Computed values

strained cells' levels (r2SCAN, without spin-orbit coupling) gives Mg2Zn3SeS4 in I-4m2 a hole deformation potential of 2.1 eV.